DFT results

[r²SCAN] Rh₂GaAs(100) surface (space group Pmn2₁, no. 31): electron work function = 4.72 eV